Calculated properties

Crystal & Symmetry & Method & Remark & E_f [eV per atom] \\
\hline
AuAgSn2 & Pmma & AM05 & doubtful: it includes the strain energy of another functional's geometry & -0.10 \\
ordered Ge0.5Sn0.5O & P4mm, #99 & MACE-MPA-0 (machine-learned potential) & doubtful: it includes the strain energy of another functional's geometry & -1.24 \\
InAgO & Cmme, #67 & LDA & doubtful: it includes the strain energy of another functional's geometry & -0.42 \\
HfZr2TaMo2 & Imm2, #44 & PBEsol & - & 0.15 \\